First-principles data

K2SeBr6 in Fm-3m was studied in r2SCAN+rVV10, where its Vzz at the K nucleus equals 0.00 ×10²¹ V/m², its Vzz at the Se nucleus equals 0.00 ×10²¹ V/m², its Vzz at the Br nucleus equals 46.3 ×10²¹ V/m², its bromine electric field gradient (EFG) asymmetry parameter equals 0.00, its unsigned quadrupole coupling constant (QCC) of Br equals 346 MHz and its highest pure quadrupole resonance frequency of bromine equals 173 MHz.
Rb8Sb2Po in Immm was studied in r2SCAN+rVV10, where its Vzz at the Sb nucleus equals -5.43 ×10²¹ V/m², its antimony electric field gradient (EFG) asymmetry parameter equals 0.05, its unsigned quadrupole coupling constant (QCC) of Sb equals 71.3 MHz, its highest pure quadrupole resonance frequency of antimony equals 21.4 MHz, its Vzz at the Po nucleus equals 19.0 ×10²¹ V/m² and its polonium electric field gradient (EFG) asymmetry parameter equals 0.08.
BaCaCuF₇ in P2₁/c, No. 14 was studied in r²SCAN, where its Vzz at the Ba nucleus equals 7.58 ×10²¹ V/m², its barium electric field gradient (EFG) asymmetry parameter equals 0.29, its unsigned quadrupole coupling constant (QCC) of Ba equals 43.3 MHz, its highest pure quadrupole resonance frequency of barium equals 21.9 MHz, its Vzz at the Ca nucleus equals 3.24 ×10²¹ V/m² and its calcium electric field gradient (EFG) asymmetry parameter equals 0.22.
Within r²SCAN, Cu2HfTeSeS in C2/m is found to have a Vzz at the Se nucleus of 10.4 ×10²¹ V/m², a selenium electric field gradient (EFG) asymmetry parameter of 0.62, a Vzz at the S nucleus of -7.39 ×10²¹ V/m², a sulfur electric field gradient (EFG) asymmetry parameter of 0.11, an unsigned quadrupole coupling constant (QCC) of S of 12.4 MHz and a highest pure quadrupole resonance frequency of sulfur of 6.21 MHz.
Ce₅Th₃N₈ in R3̄m, No. 166 was studied in r²SCAN, where its Vzz at the Th nucleus equals 5.45 ×10²¹ V/m², its thorium electric field gradient (EFG) asymmetry parameter equals 0.55, its unsigned quadrupole coupling constant (QCC) of Th equals 410 MHz and its highest pure quadrupole resonance frequency of thorium equals 117 MHz.
SrMg₄Sn₂ in P4₂/mnm, No. 136 was studied in r²SCAN, where its Vzz at the Sr nucleus equals -0.59 ×10²¹ V/m², its strontium electric field gradient (EFG) asymmetry parameter equals 0.63, its unsigned quadrupole coupling constant (QCC) of Sr equals 4.31 MHz, its highest pure quadrupole resonance frequency of strontium equals 0.696 MHz, its Vzz at the Mg nucleus equals 0.70 ×10²¹ V/m² and its magnesium electric field gradient (EFG) asymmetry parameter equals 0.46.
Sr₂CaAg₃Sn₄ in P4̄m2, No. 115 was studied in r²SCAN, where its Vzz at the Sr nucleus equals 2.81 ×10²¹ V/m², its strontium electric field gradient (EFG) asymmetry parameter equals 0.51, its unsigned quadrupole coupling constant (QCC) of Sr equals 20.8 MHz, its highest pure quadrupole resonance frequency of strontium equals 3.38 MHz, its Vzz at the Ca nucleus equals -1.48 ×10²¹ V/m² and its calcium electric field gradient (EFG) asymmetry parameter equals 0.00.
CsBiFeCl₆ in C2, No. 5 was studied in r2SCAN+U+rVV10, where its Vzz at the Cs nucleus equals -5.78 ×10²¹ V/m², its cesium electric field gradient (EFG) asymmetry parameter equals 0.05, its unsigned quadrupole coupling constant (QCC) of Cs equals 0.479 MHz, its highest pure quadrupole resonance frequency of cesium equals 0.103 MHz, its Vzz at the Bi nucleus equals 3.12 ×10²¹ V/m² and its bismuth electric field gradient (EFG) asymmetry parameter equals 0.22.